A substitutional Al impurity at the Ge site (AlGe) (site 1 of 2) in tetragonal Y8Ge5Sn [I-4] (20% Al) was studied in HSE06 hybrid DFT, where its DOS within ~0.4 eV of EF equals 0.387 states/eV per atom.